Calculated properties

Q: What does ωB97X-D3(BJ) give for the gas-phase formation of SiCl3NHNH2 and H2 from SiHCl3 and N2H4 by protonolysis?
A: The entropy of the singlet transition state relative to the separated reactants at 298 K and 1 bar is -161.0 J/(mol K) and the ZPE correction to the singlet barrier height measured from the isolated reactants is -8.1 kJ mol⁻¹.

Q: What does ωB97X-D3(BJ) give for the gas-phase ligand exchange SiH2Cl2 + SiH2Cl2 → SiHCl3 + SiH3Cl?
A: The entropy of the singlet transition state relative to the separated reactants at 298 K and 1 bar is -161.4 J/(mol K) and the ZPE correction to the singlet barrier height measured from the isolated reactants is 3.0 kJ mol⁻¹.

Task: estimate the ωB97X-D3(BJ) result for the gas-phase abstraction Ir(EtCp)(cod) + OH → Ir(cyclo[CH2CH2CHCHCH2CHCHCH])(EtCp) + H2O (cod: 1,5-cyclooctadiene).
Answer: entropy of the doublet transition state relative to the separated reactants at 298 K and 1 bar -141.5 J/(mol K) and ZPE correction to the doublet barrier height measured from the isolated reactants -1.3 kJ mol⁻¹

Q: What does ωB97X-D3(BJ) give for the gas-phase reaction MoOF4 + SiH3OH → MoO(OSiH3)F3 + HF (second reactant: a molecular model of a lone silanol, in its smallest model; surface modeled: silica)?
A: The entropy of the singlet transition state relative to the separated reactants at 298 K and 1 bar is -157.1 J/(mol K) and the ZPE correction to the singlet barrier height measured from the isolated reactants is -3.4 kJ mol⁻¹.

Q: What does ωB97X-D3(BJ) give for the gas-phase protolysis Ni(CH2CHCH2)Cp + HI → Ni(CH2CHCH2)I + CpH?
A: The entropy of the singlet transition state relative to the separated reactants at 298 K and 1 bar is -150.5 J/(mol K) and the ZPE correction to the singlet barrier height measured from the isolated reactants is 1.5 kJ mol⁻¹.

Task: estimate the ωB97X-D3(BJ) (ωB97X-V for some structures) result for the gas-phase oxidative addition Ru(PhEt) + CH3OH → RuH(CH3O)(PhEt) (PhEt: ethylbenzene).
Answer: ΔS‡(298 K, 1 bar) from separated reactants on the triplet surface -154.6 J/(mol K) and ΔE_ZPE (triplet TS minus separated reactants) -9.0 kJ mol⁻¹

Q: What does ωB97X-D3(BJ) give for the gas-phase formation of SiH2ClI and HI from SiH2I2 and HCl by protonolysis?
A: The entropy of the singlet transition state relative to the separated reactants at 298 K and 1 bar is -133.8 J/(mol K) and the ZPE correction to the singlet barrier height measured from the isolated reactants is 1.0 kJ mol⁻¹.

Q: What does ωB97X-D3(BJ) give for the formation of RhH(CH3O)Cl(CO)2 from RhCl(CO)2 and CH3OH by gas-phase oxidative addition?
A: The entropy of the singlet transition state relative to the separated reactants at 298 K and 1 bar is -171.9 J/(mol K) and the ZPE correction to the singlet barrier height measured from the isolated reactants is -5.7 kJ mol⁻¹.

Task: estimate the ωB97X-D3(BJ) result for gas-phase silyl group transfer between SiCl4 and SiH2Cl2 producing SiHCl2SiCl3 and HCl.
Answer: entropy of the singlet transition state relative to the separated reactants at 298 K and 1 bar -148.7 J/(mol K) and ZPE correction to the singlet barrier height measured from the isolated reactants -5.3 kJ mol⁻¹

Q: What does ωB97X-D3(BJ) give for the gas-phase reaction Ni(allyl)Cp + Si2H6 → NiHCp + CH2CHCH2SiH2SiH3?
A: The ΔS‡(298 K, 1 bar) from separated reactants on the triplet surface is -164.6 J/(mol K) and the ΔE_ZPE (triplet TS minus separated reactants) is 4.0 kJ mol⁻¹.

Q: What does ωB97X-D3(BJ) give for the gas-phase reaction CoCp(CO)2 + Si(OH)(NH2)3 → Co(OSi(NH2)3)(CO)2 + CpH (second reactant: a molecular model of a silanol on nitride; surface modeled: silicon nitride) (remark: another of the model's groups binds in the highest saddle, which may lie too low)?
A: The ΔS‡(298 K, 1 bar) from separated reactants on the triplet surface is -160.7 J/(mol K) and the ΔE_ZPE (triplet TS minus separated reactants) is -18.4 kJ mol⁻¹.

Task: estimate the ωB97X-D3(BJ) result for the gas-phase formation of Al(CH3)Cl2 and CH4 from Al(CH3)2Cl and HCl by protonolysis.
Answer: entropy of the singlet transition state relative to the separated reactants at 298 K and 1 bar -142.8 J/(mol K) and ZPE correction to the singlet barrier height measured from the isolated reactants 2.1 kJ mol⁻¹